DFT results

[HSE06+D3(BJ)] HfTiTe4 in P2/m, In substituting for Hf, 1 in 4: substitution energy = 2.81 eV
[HSE06 hybrid DFT] Ag2 Cu1 S4 Sb1 in I4̄2m, Te dopant on a S site, 1 in 16: substitution energy = 0.46 eV
[MACE-MPA-0 (machine-learned potential)] Ag3 Te4 V1 in Pmn2₁, Mo dopant on a vanadium site, 1 in 4: substitution energy = 1.12 eV
[SevenNet-0 (machine-learned potential)] Al1 As4 Ga2 In1 in I4̄2m, Pb dopant on a Ga site, 1 in 10: substitution energy = 1.15 eV
[r2SCAN meta-GGA] H3GaNF3 in C2, Zn substituting for Ga, 1 in 6: substitution energy = 3.72 eV
[rVV10] Ge2 Se10 Sn3 in P3̄m1, Ga dopant on a Sn site (site 2 of 2), 1 in 9: substitution energy = 0.27 eV
[SevenNet-0 (machine-learned potential)] As3 S1 Sc4 in Cmmm, In dopant on a Sc site (next to 4 As and 2 S), 1 in 16: substitution energy = 2.92 eV
[r2SCAN meta-GGA] Ge1 Nb2 in I4/mcm, Zr dopant on a Nb site, 1 in 16: substitution energy = -0.53 eV